Task: estimate the PBE0-D3(BJ)//ωB97X-D3(BJ) result for the gas-phase dissociative ionization e⁻ + Cu(dmae)2 → Cu(dmae)⁺ + dmae + 2 e⁻ (dmae: 2-dimethylaminoethoxo) (remark: not checked against measurements).
Answer: thermochemical threshold energy at 0 K 10.47 eV

Q: What does DD-PBE0 + transition-state theory with r²SCAN prefactors give for H at an interstitial site in amorphous Ga-Zn oxide (Ga:Zn = 5:1 at. ratio) (174-atom cell, configuration 5) (remark: a learned potential made the glass; the activation energy is too high, to judge by measurements)?
A: The log10 of the diffusivity's Arrhenius prefactor in cm²/s (charge +1, 100 to 400 °C) is -1.8.

Task: estimate the r²SCAN ΔSCF on r²SCAN+rVV10 geometries result for a C atom (bonded to 3 H and Al; one of 2 alike) of intact adsorbed AlMe2(OiPr) on α-cristobalite SiO2(101) slab with a surface F density of 4.9 atoms/nm² (adsorption density 0.61 nm⁻²) (remark: not checked against measurements).
Answer: core-level C 1s binding-energy shift (relative to C bonded to 3 H and Al in gaseous AlMe2(OiPr)) 0.01 eV, initial-state part of the C 1s shift (relative to C bonded to 3 H and Al in gaseous AlMe2(OiPr)) 0.73 eV and final-state (screening) part of the C 1s shift (relative to C bonded to 3 H and Al in gaseous AlMe2(OiPr)) -0.72 eV

Task: estimate the HSE06 hybrid DFT result for a regular Si–Si bond with a single additional H atom, near the SiO2/unstrained Si0.25Ge0.75(001) interface (distance from interface 2 into the Si0.25Ge0.75: 0.7 Å) (remark: one site in one model; the passivant doesn't stay bonded at the defect; the defect moves or rebonds away from this site; its rebonding leaves an atom further out short of a bond; this method missed its lab check).
Answer: transition level above valence band of Si0.25Ge0.75 (+1/-1) 0.39 eV

Task: estimate the r2SCAN meta-GGA result for a Zn atom (bonded to 5 O; 2.87 Å from the defect) at an O vacancy with one H 4.1 Å away (charge +1; as H on metal; the missing O was bonded to 4 In; the metals nearest to the vacant site are In at 2.2 Å, In at 2.3 Å, In at 2.5 Å, In at 2.7 Å and Zn at 2.9 Å) in amorphous In-Zn oxide (In:Zn = 5:1) (remark: not checked against measurements; a learned potential made the glass; without the cell's charged background, about 0.2 eV higher per unit of positive charge; with the core hole its sign may differ).
Answer: initial-state Zn 1s binding-energy shift (relative to its element's mean in the defect-free film) 0.24 eV and initial-state Zn 1s binding-energy shift (relative to the same atom without the defect) 0.04 eV

Q: What does TASK give for an O vacancy with added H and F near the interface of SiO2 on the polar faces of 4H-SiC (0.9 Å into the amorphous SiO2 from interface 1, the Si face (0001) of 4H-SiC against SiO2) (remark: one site in one model; its depth differs with its charge; the same calculation in HSE06 missed its lab check)?
A: The transition level above valence band of 4H-SiC (+2/0) is 0.74 eV.

Q: What does ωB97M-V/SMD//B3LYP-D4 give for the aqueous reaction Si(NHSiH3)(OH)2-NHSiH3 + H2F3⁻ (Si–N scission, SiN_x cluster model) (3 additional explicit H₂O, etchant at 1 mol L⁻¹, associative reaction path) (remark: this method missed its lab check; ωB97M-V's Si-N barriers are far below those from measured etch rates)?
A: The Gibbs energy barrier at 25 °C (largest rise from the reactants or any minimum reached first) is 50.4 kJ/mol, the log10 of the Eyring rate per bond in s⁻¹ (25 °C, 1 mol/L of etchant) is 4.0 and the log10 of the second-order Eyring rate constant per bond in L mol⁻¹ s⁻¹ (25 °C, dilute limit) is 4.0.

Task: estimate the harmonic transition-state theory on rev-vdW-DF2 result for the reaction OH* → H* + O* on Si-terminated IrSi(011) (axes b < a < c) precovered with 15.3 Si per nm² (simulation cell of 1.57 nm² in the surface plane) (remark: this method missed its lab check on clean surfaces' barriers; the barrier may be too high, as the path starts above the reactants' lowest state; the surface itself rearranges; the layer is metastable).
Answer: log10 of the forward rate constant in s⁻¹ (200 °C) 5.2, log10 of the forward rate constant in s⁻¹ (300 °C) 6.4 and log10 of the forward rate constant in s⁻¹ (400 °C) 7.3

Q: What does r²SCAN+rVV10 give for a surface W atom (bonded to 10 W, and to Br of the adsorbate; level with the adsorbate-free surface's top heavy atom; one of 2 alike) beside intact adsorbed HBr on bare W(110) (coverage 0.88 per nm²) (remark: at best metastable, as a reacted form is lower)?
A: The shortest bond length W-W is 2.70 Å, the longest bond length W-W is 3.19 Å and the bond length W-Br (to the adsorbate) is 2.78 Å.

Task: estimate the r2SCAN meta-GGA result for a Zn atom (bonded to 6 O; to 5 O without the defect; 3.45 Å from the defect) at interstitial H (charge -1; as a hydroxyl; nearest metals Ga at 2.3 Å, Zn at 2.5 Å, Zn at 3.0 Å, In at 3.2 Å and Zn at 3.4 Å) in amorphous phase of In-Ga-Zn-O with 1:3:2 cation stoichiometry (remark: such values missed their lab check; a learned potential made the glass; metals trap two of the electrons, and in HSE06 such forms are almost never as stable as charge +1; the sign means little, as η is near 1).
Answer: quadrupole coupling C_Q of ⁶⁷Zn -18.0 MHz and field-gradient asymmetry η 0.93

Task: estimate the B3LYP-D4/C-PCM result for the aqueous cleavage of the Si-O bond of Si(OH)F2-OSi(OH)3 (a cluster model of SiO2) by F⁻ with NH4⁺ (3 further explicit waters, etchant at 1 mol/L, its parts already together, associative path) (remark: this method missed its lab check).
Answer: Gibbs energy rise at 25 °C (between the two points that set ωB97M-V's barrier) 70.4 kJ/mol

Task: estimate the BEEF-vdW on rev-vdW-DF2 geometries result for an ordered monolayer of the phosphonic acid C7H9O3P (R-PO(OH)2 → RPO3H* + H*, R = benzyl, H* on a surface anion) on bare rutile TiO2(110) (remark: not checked against measurements; sensitive to the slab's thickness; a small difference, which magnifies errors; at one density or more, protons moved, so the layer isn't quite the equation's product).
Answer: reaction energy per added molecule (on going from 2.61 to 3.49 per nm², negative if favourable) -1.2 eV